First-principles data

Q: What does r2SCAN ΔSCF on r2SCAN+rVV10 geometries give for a surface O atom (bonded to H, and to C of the adsorbate; donating an H bond to O; 1.0 Å above the adsorbate-free surface's top heavy atom) beside reacted HCHO (turned into CH3O2 (with OH from the slab, on Si)) on α-quartz SiO<sub>2</sub>(0001) with a geminal silanol density of 9.7 nm⁻² (at a coverage of 0.70/nm²) (remark: its lab check passed, but had no case like this; other products may be lower)?
A: The core-level O 1s binding energy (from the vacuum level of the adsorbate-free surface, calibrated to one measured line) is 538.50 eV, the core-level O 1s binding-energy shift (relative to the substrate's own line) is 0.49 eV, the initial-state part of the O 1s shift (relative to the substrate's own line) is -0.11 eV and the final-state (screening) part of the O 1s shift (relative to the substrate's own line) is 0.60 eV.

Q: What does HSE06 ΔSCF on r2SCAN+rVV10 geometries give for a surface O atom (bonded to 5 Al; 4.4 Å below the adsorbate-free surface's top heavy atom; one of 3 alike) beside reacted SiH2I2 (split into SiH (on O), H (on Al) and 2 × I (on Al)) on clean (0001) face of Al<sub>2</sub>O<sub>3</sub> in the alpha phase (at a coverage of 0.73/nm²) (remark: its lab check passed, but had no case like this; other products may be lower)?
A: The core-level O 1s binding energy (from the vacuum level of the adsorbate-free surface, calibrated to one measured line) is 535.99 eV and the core-level O 1s binding-energy shift (relative to the substrate's own line) is 0.76 eV.

Task: estimate the r2SCAN ΔSCF on r2SCAN+rVV10 geometries result for a surface O atom (bonded to 2 Hf, and to Si of the adsorbate; 0.1 Å above the adsorbate-free surface's top heavy atom) beside reacted trisilylamine (split into SiH3 (on O) and H6NSi2 (on Hf)) on bare monoclinic HfO2(-111) (coverage 0.76 per nm²) (remark: its lab check passed, but had no case like this; other products may be lower).
Answer: core-level O 1s binding energy (from the vacuum level of the adsorbate-free surface, calibrated to one measured line) 536.61 eV, core-level O 1s binding-energy shift (relative to the substrate's own line) 1.13 eV, initial-state part of the O 1s shift (relative to the substrate's own line) 0.39 eV and final-state (screening) part of the O 1s shift (relative to the substrate's own line) 0.74 eV